{"compound": "amorphous As40Ge6Se54", "method": "r2SCAN+D3", "remark": "a learned potential made the glass", "form. energy [eV/atom]": -0.0470}